Formula; System; Theory; Remark; Result
Σ33 (714)[11-2] symmetric tilt grain boundary in CsCl-type RuAl; -; LDA + Landauer transport; "the same calculation in r2SCAN missed its lab check on pure metals' clean boundaries; its magnetic state is unsure"; "resistance-area product 1.02 fΩ m²; mean electron reflection probability 57.9 %; Landauer G/A 0.5692 ×10¹⁵ S/m²"
Σ3 asymmetric tilt grain boundary in face-centred cubic iridium that joins an (11-1) plane to an (-1-15) plane about the [1-10] tilt axis; -; r2SCAN + Landauer transport; this method missed its lab check; "resistance-area product 0.502 fΩ m²; R̄ (incident from (11-1) grain) 47.7 %; R̄ (incident from (-1-15) grain) 51.5 %; Landauer G/A 0.9883 ×10¹⁵ S/m²"
the bcc W(110) / 3.5 Si atoms per nm² / bcc W(110) junction; listed from the bottom up, close-packed rows parallel; r2SCAN + Landauer transport; "this method missed its lab check on sharp joins of pure metals; an idealized interface"; "resistance-area product 0.909 fΩ m²; mean electron reflection probability 42.1 %; Landauer G/A 0.4634 ×10¹⁵ S/m²"
the Σ25 (710)[001] symmetric tilt grain boundary in fcc Cu; -; LAK + Landauer transport; "the same calculation in r2SCAN missed its lab check; a lower structure may exist"; "resistance-area product 0.0864 fΩ m²; mean electron reflection probability 8.82 %; Landauer G/A 1.020 ×10¹⁵ S/m²"
Σ29 (520)[001] symmetric tilt grain boundary in bcc Mo; -; LAK + Landauer transport; the same calculation in r2SCAN missed its lab check; "resistance-area product 1.09 fΩ m²; mean electron reflection probability 56.3 %; Landauer G/A 0.5152 ×10¹⁵ S/m²"